DFT results

r²SCAN predicts that an In atom (neighbours O at 2.02, 2.03, 2.12, 2.15 and 2.44 Å; nearest metal In at 3.17 Å; 4.7 Å from the defect) at an O vacancy holding one H (charge 0; as H on metal; the missing O was bonded to 2 In and 2 Zn; nearest metals Zn at 1.8 Å, In at 2.1 Å, Zn at 2.5 Å, In at 2.5 Å and Zn at 3.7 Å) in amorphous In-Ga-Zn oxide (In:Ga:Zn = 3:1:1) (remark: not checked against measurements; a learned potential made the glass; it may ionize in a larger cell; this method's Ga and In couplings were 30 to 70% too small in two measured radicals; the isotropic part lacks core polarization; this form is never the stable one in HSE06) has an isotropic part of the ¹¹⁵In hyperfine tensor of 117 MHz, a ¹¹⁵In A-tensor principal value (smallest by absolute value) of 113 MHz, a ¹¹⁵In HFCC (intermediate-magnitude principal component) of 114 MHz and a strongest principal hyperfine coupling to the indium-115 nucleus of 124 MHz.
LAK on r2SCAN geometries gives an In atom (neighbours O at 2.08, 2.11, 2.14, 2.17 and 2.20 Å; nearest metal Zn at 3.06 Å; 4.86 Å from the defect) at an O vacancy with one H 2.7 Å away (charge 0; as H on metal; the missing O was bonded to 2 In and 2 Zn; the metals nearest to the vacant site are In at 2.0 Å, Zn at 2.0 Å, In at 2.2 Å, Zn at 2.7 Å and Ga at 3.6 Å) in non-crystalline In–Ga–Zn oxide with [In]:[Ga]:[Zn] = 5:1:6 (remark: not checked against measurements; a learned potential made the glass; the isotropic part lacks core polarization; this form is never the stable one in HSE06) an isotropic part of the ¹¹⁵In hyperfine tensor of 23.3 MHz, a ¹¹⁵In A-tensor principal value (smallest by absolute value) of 22.1 MHz, a ¹¹⁵In HFCC (intermediate-magnitude principal component) of 22.2 MHz and a strongest principal hyperfine coupling to the indium-115 nucleus of 25.5 MHz.
HSE06 on r2SCAN geometries gives an In atom (neighbours O at 2.06, 2.15 and 2.21 Å; nearest metal In at 3.29 Å; 2.86 Å from the defect) with the most spin in its sphere at an O vacancy holding one H (charge 0; as H on metal; the missing O was bonded to 2 In and 1 Ga; nearest metals Ga at 1.9 Å, In at 2.3 Å, In at 2.4 Å, In at 2.9 Å and Ga at 3.2 Å) in amorphous InGaZnO4 of low density (5.24 g/cm³) (remark: not checked against measurements; a learned potential made the glass; this method's Ga and In couplings were 30 to 70% too small in two measured radicals; the isotropic part lacks core polarization; this form is never the stable one in HSE06) an isotropic part of the ¹¹⁵In hyperfine tensor of 7090 MHz, a ¹¹⁵In A-tensor principal value (smallest by absolute value) of 7029 MHz, a ¹¹⁵In HFCC (intermediate-magnitude principal component) of 7041 MHz and a strongest principal hyperfine coupling to the indium-115 nucleus of 7199 MHz.